{"formula": "clean Si0.5Ge0.5(001) with the 2×1 reconstruction", "case": "band of the Si-C stretch of CH3 bonded to Si (mixed with the wag of SiH2 bonded to C and Si; one mode per cell) at the reacting site after the step SiH3CH3(g) → SiH2CH3* + H* (at the two atoms of one dimer (bare Si and bare Si)), 2.5 nm² supercell", "xc": "r²SCAN+rVV10", "remark": "the product may have lower forms", "mean length of the stretching bonds [Å]": 1.872, "Cartesian force constant between the bond's two atoms (along the bond) [eV/Å²]": 14.2, "share of the named motion in the band [%]": 65}
{"formula": "amorphous In-Ga oxide (In:Ga = 2:1)", "case": "Ga atom (bonded to 5 O; 2.36 Å from the defect) at an O vacancy with one H 4.1 Å away (charge -1; as H on metal; the missing O was bonded to 1 In and 2 Ga; the metals nearest to the vacant site are In at 1.6 Å, In at 1.6 Å, In at 2.9 Å, In at 3.2 Å and Ga at 3.5 Å)", "xc": "LAK on r²SCAN geometries", "remark": "such values missed their lab check; a learned potential made the glass; metals trap two of the electrons, and in HSE06 such forms are almost never as stable as charge +1", "quadrupole coupling C_Q of ⁷¹Ga [MHz]": 18.6}
{"formula": "a shorted capacitor of polar (Pca21) Hf0.5Zr0.5O2 (111) between Ru(0001) electrodes", "case": "6 cation planes thick, ordered alloy, hcp Ru strained to fit the film, abrupt single-domain model, polarization counted from cubic fluorite, with Al in place of the metal of the electrode's first plane at its top interface, polarized away from the top interface, at the interface that the polarization points toward", "xc": "r²SCAN+rVV10", "remark": "not checked against measurements", "areal density of contacts from the film's O to the electrode's Ru [per nm²]": 6.6, "shortest length of contacts from the film's O to the electrode's Ru [Å]": 2.04, "mean length of contacts from the film's O to the electrode's Ru [Å]": 2.09, "areal density of contacts from the film's Zr to the electrode's Ru [per nm²]": 17.7, "shortest length of contacts from the film's Zr to the electrode's Ru [Å]": 2.93, "mean length of contacts from the film's Zr to the electrode's Ru [Å]": 3.38}
{"formula": "B4 OZn", "case": "technetium substituting for zinc, charge +1, spin 2, about Cs symmetry, nucleus: Zn with 4 O at 1.95 to 2.01 Å, 3.06 Å from the atom with the most spin", "xc": "DD-PBE0 on HSE06 geometries", "remark": "the isotropic part lacks core polarization", "isotropic ⁶⁷Zn hyperfine coupling a [MHz]": 3.48, "axial ⁶⁷Zn hyperfine coupling b (A∥ = a + 2b) [MHz]": 0.14}
{"formula": "amorphous Ga2O3", "case": "Ga atom (bonded to 4 O at 1.83 to 1.95 Å), defect-free, quenched sample 5", "xc": "r2SCAN", "remark": "such values missed their lab check; a learned potential made the glass", "quadrupole coupling C_Q of ⁷¹Ga [MHz]": 19.3, "field-gradient asymmetry η": 0.33}
{"formula": "a-SiO2 (4.1 OH/nm²)", "case": "W atom (in a molecule with no bond to the surface; bonded to 6 Cl) of intact adsorbed WCl6, 0.69 nm⁻² coverage", "xc": "r²SCAN ΔSCF on r²SCAN+rVV10 geometries", "remark": "its lab check passed, but had no case like this; one small patch, and a learned potential made the glass; the surface is metastable, as it has a lower form; its calibration, in a metal, may not carry over; less sure, as electrons probably drifted into a level that the hole pulls down; functionals disagree widely; less sure for a transition metal in a compound", "core-level W 4f7/2 binding energy (from the vacuum level of the adsorbate-free surface, calibrated to one measured line) [eV]": 42.56}
{"formula": "4H-SiC", "sg": "P63mc", "case": "Nb on Si's site, 4H polytype, quasi-cubic (k) Si site, neutral, 1 unpaired electron, 1e20 defects/cm³", "xc": "HSE06 (partly with r²SCAN force constants) + T-matrix and Boltzmann transport", "remark": "the same calculation in r2SCAN missed its lab check; leaves out scattering by the defect's spin or reorientation; rough, as its electronic state depends on the k-points; the force constants are rough", "mean phonon-defect scattering rate from the force-constant change alone (2 THz) [ns⁻¹]": 1.7, "mean phonon-defect scattering rate from the force-constant change alone (3 THz) [ns⁻¹]": 45, "mean phonon-defect scattering rate from the force-constant change alone (4 THz) [ns⁻¹]": 140, "mean phonon-defect scattering rate from the force-constant change alone (6 THz) [ns⁻¹]": 140, "mean phonon-defect scattering rate from the force-constant change alone (8 THz) [ns⁻¹]": 110, "mean phonon-defect scattering rate from the force-constant change alone (12 THz) [ns⁻¹]": 66}
{"formula": "HfSiO4 on Si(001)", "case": "Si atom (bonded to 1 O at 1.78 Å and 2 Si at 2.36 to 2.37 Å; 0.0 Å from the defect's centre; 0.3 Å into the Si from the interface) at a Si dangling bond (backed by two Si and one O) (charge -1; 0.3 Å into the Si from the interface) in a stack", "xc": "r²SCAN ΔSCF on HSE06 geometries", "remark": "atoms' shifts narrowly missed their lab check; one small model of the interface; the frozen core made Si's shifts 12% too large in test molecules", "core-level Si 2p binding-energy shift (relative to the mean line inside the Si without the defect) [eV]": -0.45}
{"formula": "surface of amorphous InGaZnO4, initially bare, with 3.4 HF per nm² added", "case": "recoil ejection of InF from the surface, outward normal recoil of the entire InF group, E = 13.99 eV (4 In-O bonds to the substrate, In depth 1.92 Å from the topmost atom), 1.16 nm² lateral cell, 0 K, 1 trajectory, ejected fragment = kicked atoms + ligands carried along − any that split off", "xc": "r²SCAN molecular dynamics", "remark": "a learned potential made the glass", "rise of the departing fragment (at 11.8 fs) [Å]": 0.52, "rise of the departing fragment (at 23.8 fs) [Å]": 1.01, "rise of the departing fragment (at 37.3 fs) [Å]": 1.50, "rise of the departing fragment (at 53.8 fs) [Å]": 2.05, "rise of the departing fragment (at 70.3 fs) [Å]": 2.50, "rise of the departing fragment (at 92.8 fs) [Å]": 3.02}
{"formula": "amorphous In-Ga oxide (In:Ga = 1:2)", "case": "O atom (neighbours Ga at 1.78 Å (which has 4 O), In at 1.97 Å (4 O); 2.92 Å from the defect) at an O vacancy (charge 0; the missing O was bonded to 2 In and 1 Ga; nearest metals In at 1.8 Å, Ga at 1.8 Å, In at 2.5 Å, Ga at 3.6 Å and Ga at 3.6 Å)", "xc": "HSE06 ΔSCF on r²SCAN geometries", "remark": "not checked against measurements; a learned potential made the glass", "core-level O 1s binding-energy shift (relative to its element's mean in the defect-free film) [eV]": -0.55}
{"formula": "the reaction Si2H6* → SiH3SiH2* + H* on Si-terminated PtSi(011) (axes b < a < c) precovered with 6.3 Cl per nm²", "case": "1.58 nm² cell", "xc": "harmonic transition-state theory on r²SCAN+rVV10//rev-vdW-DF2", "remark": "the same calculation in rev-vdW-DF2 missed its lab check on clean surfaces' barriers", "log10 of the forward rate constant in s⁻¹ (200 °C)": 5.6, "log10 of the forward rate constant in s⁻¹ (300 °C)": 6.5, "log10 of the forward rate constant in s⁻¹ (400 °C)": 7.2, "log10 of the reaction probability per collision from the gas (300 °C, if the layer doesn't block it)": -6.7}
{"formula": "monoclinic HfO2(010) film with W(110) top and bottom electrodes and 5.6 × 10¹⁴ cm⁻² of extra oxygen", "case": "O vacancy (1.9 Å into the monoclinic HfO2(010) from the electrode's outer plane; nearest its centre are Hf at 2.0 Å, Hf at 2.0 Å and W at 2.0 Å) in a stack", "xc": "PBEsol on r²SCAN geometries", "remark": "atoms' shifts narrowly missed their lab check; one small model of the interface", "initial-state O 1s binding-energy shift caused by the defect (one atom 2.9 Å from the defect's centre) [eV]": 0.15, "initial-state W 4f binding-energy shift caused by the defect (one atom 3.0 Å from the defect's centre) [eV]": 0.07, "initial-state O 1s binding-energy shift caused by the defect (mean over 2 atoms 3.1 Å from the defect's centre) [eV]": 0.04, "initial-state W 4f binding-energy shift caused by the defect (one atom 3.2 Å from the defect's centre, the lower in value of 2 sorts there) [eV]": 0.06, "initial-state W 4f binding-energy shift caused by the defect (one atom 3.2 Å from the defect's centre, the higher in value of 2 sorts there) [eV]": 0.13, "initial-state O 1s binding-energy shift caused by the defect (mean over 2 atoms 3.3 Å from the defect's centre) [eV]": -0.03}
{"formula": "bare GaN(10-10)", "case": "surface Ga atom (bonded to 3 N, and to C of the adsorbate; 0.1 Å below the adsorbate-free surface's top heavy atom) beside intact adsorbed acetylacetone (enol), coverage 1.01 per nm²", "xc": "r²SCAN+rVV10", "remark": "at best metastable, as a reacted form is lower", "shortest bond length Ga-N [Å]": 1.90, "longest bond length Ga-N [Å]": 1.97, "bond length Ga-C (to the adsorbate) [Å]": 2.08}
{"formula": "sapphire (Al2O3)", "case": "Zn–Zn complex (ZnAl–ZnAl), charge 0, spin 1, about Ci symmetry, nucleus: O with 2 Al at 1.85 to 1.94 Å and 2 Zn at 1.98 to 2.16 Å, with the most spin, mean of 2 alike", "xc": "HSE06", "remark": "HSE06, which gave the structure, may spread the hole too far", "principal ¹⁷O hyperfine value (smallest in size) [MHz]": 27.3, "principal ¹⁷O hyperfine value (middle in size) [MHz]": 28.5, "principal ¹⁷O hyperfine value (largest in size) [MHz]": -116, "core-polarization part of the isotropic ¹⁷O hyperfine coupling [MHz]": 40.8}
{"formula": "initially bare Au(111), after adsorbing 10.3 O per nm²", "case": "0.87 nm² cell", "xc": "r²SCAN+rVV10", "remark": "a rebuilt layer, which a real surface needn't reach", "mean Bader charge before the modification (surface Au bonded to 1 O of the added atoms) [e]": -0.01, "mean Bader charge after the modification (surface Au bonded to 1 O of the added atoms) [e]": 0.21, "mean length of the intact back bonds to Au before the modification (surface Au bonded to 1 O of the added atoms) [Å]": 2.903, "mean length of the intact back bonds to Au after the modification (surface Au bonded to 1 O of the added atoms) [Å]": 2.953}
{"formula": "initially bare Si(111), with adatoms and rest atoms (2×2), then modified (added H: 2.6 per nm²)", "case": "recoil ejection of SiH from the surface, SiH recoiling as a unit along the outward normal, bound to the surface by 3 Si–Si bonds, its Si initially 2.86 Å below the uppermost atom, 1.54 nm² supercell at 0 K", "xc": "r2SCAN", "remark": "this method missed its lab check on differences between elements' cohesive energies", "frozen-atom removal energy (to take neutral SiH far away with every atom frozen) [eV]": 7.00}